DFT results

Fe3Sn [Fm-3m], no spin
functional: GGA-PBEsol
energy relative to the ferromagnetic start: 434.9 meV per Fe atom

intermetallic FeSn2 [I4/mcm], ferromagnetic (001) sheets with alternating magnetization
functional: WC
remark: doubtful: it includes the strain energy of another functional's geometry
energy relative to the ferromagnetic start: 182.3 meV per Fe atom

SrFe2P4O14 [P-1], without spin polarization
functional: GGA-PBE
remark: doubtful: it includes the strain energy of another functional's geometry
energy relative to the ferromagnetic start: 1452 meV per Fe atom

ordered Fe2As0.5P0.5 [P21/m], without spin polarization
functional: WC
remark: doubtful: it includes the strain energy of another functional's geometry
energy relative to the ferromagnetic start: 100.7 meV per Fe atom

intermetallic Fe6GaSn [P-6m2], ferromagnetic (0001) sheets with alternating magnetization
functional: DFT-LDA
remark: doubtful: it includes the strain energy of another functional's geometry
energy relative to the ferromagnetic start: 138.6 meV per Fe atom

Pb2FeNbO6 [Pmm2], no spin
functional: LAK
remark: doubtful: it includes the strain energy of another functional's geometry
energy relative to the ferromagnetic start: 1942 meV per Fe atom

Ba2FeTaO6 [P4/mmm], no spin
functional: GGA-PBEsol
remark: doubtful: it includes the strain energy of another functional's geometry
energy relative to the ferromagnetic start: 1124 meV per Fe atom

ScBiFe2O6 (scandium bismuth iron oxide) [R3], without spin polarization
functional: DFT-LDA
remark: doubtful
energy relative to the ferromagnetic start: 86.64 meV per Fe atom

Li2Fe2PAs [P4mm], spins alternating (110) planes
functional: LAK
remark: doubtful: it includes the strain energy of another functional's geometry
energy relative to the ferromagnetic start: -416.2 meV per Fe atom

L10 FePd [P4/mmm], without spin polarization
functional: r²SCAN
remark: doubtful: it includes the strain energy of another functional's geometry
energy relative to the ferromagnetic start: 1675 meV per Fe atom

cubic perovskite SrFeO3 [Pm-3m], ferromagnetic (111) sheets with alternating magnetization
functional: PW91
remark: doubtful: it includes the strain energy of another functional's geometry
energy relative to the ferromagnetic start: 256.3 meV per Fe atom

NaFeO2 (sodium iron oxide) [R-3m], ferromagnetic (10-11) sheets with alternating magnetization
functional: rev-vdW-DF2
remark: doubtful: it includes the strain energy of another functional's geometry
energy relative to the ferromagnetic start: 29.69 meV per Fe atom

SnFeGe (tin iron germanide) [Ima2], ferromagnetic (110) sheets with alternating magnetization
functional: GGA-PBE
remark: doubtful: it includes the strain energy of another functional's geometry
energy relative to the ferromagnetic start: 123.3 meV per Fe atom

FeNbO2Se2 [P2/m], without spin polarization
functional: GGA-PBEsol
remark: doubtful: it includes the strain energy of another functional's geometry
energy relative to the ferromagnetic start: 33.25 meV per Fe atom

BiFeO3 (bismuth iron oxide) [R3c], without spin polarization
functional: r²SCAN
remark: doubtful: it includes the strain energy of another functional's geometry
energy relative to the ferromagnetic start: 976.3 meV per Fe atom

FeSiO3 [C2/c], ferromagnetic (001) sheets with alternating magnetization
functional: revTPSS
remark: doubtful: it includes the strain energy of another functional's geometry
energy relative to the ferromagnetic start: 101.8 meV per Fe atom

intermetallic HfFe2 [Fd-3m], ferromagnetic (001) sheets with alternating magnetization
functional: GGA-PBE
remark: doubtful: it includes the strain energy of another functional's geometry
energy relative to the ferromagnetic start: 156.1 meV per Fe atom

FeYAsS [P4/nmm], ferromagnetic (001) sheets with alternating magnetization
functional: PW91
remark: doubtful: it includes the strain energy of another functional's geometry
energy relative to the ferromagnetic start: 2.20 meV per Fe atom

Fe2B (iron boride) [I4/mcm], without spin polarization
functional: DFT-LDA
energy relative to the ferromagnetic start: 52.98 meV per Fe atom

β-FeB, without spin polarization
functional: PW91
remark: doubtful: it includes the strain energy of another functional's geometry
energy relative to the ferromagnetic start: 114.8 meV per Fe atom

SrFeCO2 [P4/mmm], spins alternating (100) planes
functional: MS2
remark: doubtful: it includes the strain energy of another functional's geometry
energy relative to the ferromagnetic start: -69.94 meV per Fe atom

μ-Ta7Fe6, without spin polarization
functional: TPSS
remark: doubtful: it includes the strain energy of another functional's geometry
energy relative to the ferromagnetic start: 93.83 meV per Fe atom

ferberite (FeWO4) [P2/c], ferromagnetic (001) sheets with alternating magnetization
functional: GGA-PBEsol
remark: doubtful: it includes the strain energy of another functional's geometry
energy relative to the ferromagnetic start: 96.77 meV per Fe atom

NaFeF3 (sodium iron fluoride) [Cmcm], without spin polarization
functional: PBEsol+U
remark: doubtful: it includes the strain energy of another functional's geometry
energy relative to the ferromagnetic start: 1996 meV per Fe atom

Fe3AsO7 [R3m], without spin polarization
functional: rSCAN
remark: doubtful: it includes the strain energy of another functional's geometry
energy relative to the ferromagnetic start: 1622 meV per Fe atom

hedenbergite (CaFeSi2O6), ferromagnetic (001) sheets with alternating magnetization
functional: GGA-PBE
remark: doubtful: it includes the strain energy of another functional's geometry
energy relative to the ferromagnetic start: 102.8 meV per Fe atom

BaFeF4 (barium iron fluoride) [Cmc21], without spin polarization
functional: PBE+rVV10L+U
remark: doubtful: it includes the strain energy of another functional's geometry
energy relative to the ferromagnetic start: 2177 meV per Fe atom

LiFeP2O7 [P21], without spin polarization
functional: GGA-PBE
remark: doubtful
energy relative to the ferromagnetic start: 1195 meV per Fe atom

SbFeO3 [R3c], without spin polarization
functional: PW91
remark: doubtful: it includes the strain energy of another functional's geometry
energy relative to the ferromagnetic start: 147.8 meV per Fe atom

BaFe2P2I2 [Immm], spins alternating (100) planes
functional: GGA-PBE
remark: doubtful: it includes the strain energy of another functional's geometry
energy relative to the ferromagnetic start: -56.23 meV per Fe atom

BaRbFe4As4 (barium rubidium iron arsenide) [Cmmm], without spin polarization
functional: r²SCAN
remark: doubtful: it includes the strain energy of another functional's geometry
energy relative to the ferromagnetic start: 168.0 meV per Fe atom

Th2FeS5 (thorium iron sulfide) [C2/c], without spin polarization
functional: GGA-PBEsol
energy relative to the ferromagnetic start: 132.1 meV per Fe atom